Task: estimate the PBEsol result for Li2CS3 [C2/c].
Answer: average nearest-neighbor distance for sulfur atoms 1.712 Å